{"formula": "aluminium orthophosphate (AlPO4)", "sg": "#82", "case": "(100) surface, 10.1-Å-thick slab", "xc": "DFT-PBEsol", "ionisation energy [eV]": 8.39}
{"formula": "CsRbCl2", "sg": "P4/mmm", "case": "(110) surface, 13.5 Å film", "xc": "PBE+D3(BJ)", "ionisation energy [eV]": 5.74}
{"formula": "W2MoS4Se2", "case": "Fe-on-W substitution (Fe_W) (next to 6 S) in a sheet, 16.7% Fe doping", "xc": "HSE03", "remark": "doubtful: the run may have ended in a false, metastable or unconverged electronic or spin state", "ionisation energy [eV]": 5.30}
{"formula": "Sc3AlN4", "sg": "R-3m", "case": "(11-20) surface, 7.8 Å film", "xc": "SCAN", "ionisation energy [eV]": 3.45}
{"formula": "TaPO5", "case": "(100)-oriented slab, ≈10-Å-thick layer with the outermost O substituted by Se, indices in the ordered crystal's lattice basis", "xc": "rVV10", "ionisation energy [eV]": 5.58}
{"formula": "Pb4SnSe5", "sg": "#166", "case": "(010) surface, 8.6-Å-thick slab", "xc": "DFT-PBE", "ionisation energy [eV]": 4.48}
{"formula": "HfNF", "sg": "#216", "case": "(110) surface, 16.3-Å-thick slab", "xc": "DFT-r2SCAN", "ionisation energy [eV]": 5.15}
{"formula": "WMoSTe3", "sg": "C2/m", "case": "sheet, 1 layer", "xc": "DFT-r2SCAN", "remark": "doubtful", "ionisation energy [eV]": 4.79}
{"formula": "rock-salt silver monochloride", "case": "(001) surface, 8.4-Å-thick slab", "expt.": "AgCl (Fm-3m): ionisation energy 6 eV (photoemission threshold)", "xc": "DFT-r2SCAN", "ionisation energy [eV]": 5.78}
{"formula": "InGaAlP3", "sg": "#44", "case": "(010) surface, 6.0-Å-thick slab", "xc": "DFT-r2SCAN", "ionisation energy [eV]": 5.56}
{"formula": "Al6As4SbP", "sg": "#8", "case": "(010) surface, 18.4-Å-thick slab", "xc": "PBEsol+D3(BJ)", "ionisation energy [eV]": 5.20}
{"formula": "Li2NbBiO6", "sg": "R-3", "case": "(11-20) surface, 5.2 Å film", "xc": "DFT-r2SCAN", "ionisation energy [eV]": 7.05}